Task: estimate the AMSET without the carriers' screening of phonons (r2SCAN's bands fitted to HSE06's, with spin-orbit coupling) result for orthorhombic CuAsTeSe (Pnma) (temperature: 600, bands: hse06, carriers: holes, doping: 19).
Answer: hole mobility at 600 K (AMSET) 30 cm² V⁻¹ s⁻¹, AMSET-calculated p-type mobility at 600 K along the axis with the second-highest mobility 26 cm² V⁻¹ s⁻¹, POP share of the total hole scattering rate at 600 K (pure crystal) 92 %, intrinsic hole–polar-phonon scattering rate at 600 K 53.2 per ps, μh (p = 10¹⁹ cm⁻³, 600 K, AMSET) 26 cm² V⁻¹ s⁻¹ and AMSET electrical conductivity at 600 K for a hole concentration of 10¹⁹ cm⁻³ 42 S/cm